Simulation summary

HSE06 (partly with r²SCAN force constants) + T-matrix and Boltzmann transport gives substitutional niobium on the silicon site in 4H-carborundum [P6_3mc, no. 186] (4H polytype, quasi-cubic (k) Si site, neutral, 1 unpaired electron, 1e20 defects/cm³, 300 K, relaxation-time approximation) (remark: the same calculation in r2SCAN missed its lab check; leaves out scattering by the defect's spin or reorientation; rough, as its electronic state depends on the k-points; the force constants are rough) a frequency below which phonons contribute 50% of κL of 5.6 THz and a phonon mean-free-path threshold below which 50% of heat conduction occurs of 98 nm.